Q: What does r2SCAN+U shifted to the HSE06 gap give for orthorhombic BaMn3P3O12 [Imma, No. 74]?
A: The refractive index at long wavelengths is 1.89, the electronic permittivity is 3.58, the refractive index at 589 nm is 1.54, the birefringence at long wavelengths is 0.256, the birefringence at 589 nm is 0.385 and the onset of direct absorption at 1 per μm is 1.39 eV.

Task: estimate the r2SCAN shifted to the HSE06 gap result for orthorhombic TiPr2O5 [Pnma, No. 62].
Answer: refractive index at long wavelengths 1.99, electronic permittivity 3.95, refractive index at 589 nm 2.03, birefringence at long wavelengths 0.016, birefringence at 589 nm 0.016 and Abbe number 36

Task: estimate the r2SCAN+U shifted to the HSE06 gap result for trigonal PuCoCdO6 [P-31c, No. 163].
Answer: refractive index at long wavelengths 2.46, electronic permittivity 6.03, refractive index at 589 nm 2.66, birefringence at long wavelengths 0.269, birefringence at 589 nm 0.323 and onset of direct absorption at 1 per μm 2.55 eV

Q: What does r2SCAN+U+rVV10 shifted to the HSE06 gap give for rhombohedral MnNa2GeBr6 [R3, No. 146]?
A: The refractive index at long wavelengths is 2.04, the electronic permittivity is 4.17, the refractive index at 589 nm is 2.14, the birefringence at long wavelengths is 0.003, the birefringence at 589 nm is 0.007 and the Abbe number is 14.

Task: estimate the r2SCAN shifted to the HSE06 gap result for trigonal Ti2Al2PbO8 [P-3, No. 147].
Answer: refractive index at long wavelengths 1.84, electronic permittivity 3.38, refractive index at 589 nm 1.88, birefringence at long wavelengths 0.041, birefringence at 589 nm 0.046 and Abbe number 32

Task: estimate the r2SCAN+rVV10 shifted to the HSE06 gap result for monoclinic HfAg2Ba2Se5 [C2/m, No. 12].
Answer: refractive index at long wavelengths 2.79, electronic permittivity 7.78, refractive index at 589 nm 3.21, birefringence at long wavelengths 0.290, birefringence at 589 nm 0.648 and onset of direct absorption at 1 per μm 1.30 eV

Q: What does r2SCAN+rVV10 shifted to the HSE06 gap give for monoclinic Y2TeSeS [C2/m, No. 12]?
A: The refractive index at long wavelengths is 2.65, the electronic permittivity is 7.03, the refractive index at 589 nm is 2.92, the birefringence at long wavelengths is 0.139, the birefringence at 589 nm is 0.208 and the onset of direct absorption at 1 per μm is 2.77 eV.

Q: What does r2SCAN shifted to the HSE06 gap give for scheelite-type Mo2NdNaO8?
A: The refractive index at long wavelengths is 2.06, the electronic permittivity is 4.25, the refractive index at 589 nm is 2.11, the birefringence at long wavelengths is 0.058, the birefringence at 589 nm is 0.063 and the Abbe number is 28.

Q: What does r2SCAN+rVV10 shifted to the HSE06 gap give for orthorhombic HgRb2Te2 [Ibam, No. 72]?
A: The refractive index at long wavelengths is 2.33, the electronic permittivity is 5.42, the refractive index at 589 nm is 2.65, the birefringence at long wavelengths is 0.160, the birefringence at 589 nm is 0.186 and the onset of direct absorption at 1 per μm is 2.35 eV.

Q: What does r2SCAN+rVV10 shifted to the HSE06 gap give for rhombohedral In2YCsCl6 [R3, No. 146]?
A: The refractive index at long wavelengths is 1.87, the electronic permittivity is 3.51, the refractive index at 589 nm is 1.94, the birefringence at long wavelengths is 0.014, the birefringence at 589 nm is 0.015 and the Abbe number is 19.

Q: What does r2SCAN+rVV10 shifted to the HSE06 gap give for monoclinic AgTl2ICl4 [P2/m, No. 10]?
A: The refractive index at long wavelengths is 2.27, the electronic permittivity is 5.13, the refractive index at 589 nm is 2.43, the birefringence at long wavelengths is 0.687, the birefringence at 589 nm is 0.923 and the onset of direct absorption at 1 per μm is 2.64 eV.

Task: estimate the r2SCAN+U shifted to the HSE06 gap result for monoclinic CoNaFr2F6 [C2/m, No. 12].
Answer: refractive index at long wavelengths 1.58, electronic permittivity 2.49, refractive index at 589 nm 1.60, birefringence at long wavelengths 0.008, birefringence at 589 nm 0.009 and Abbe number 46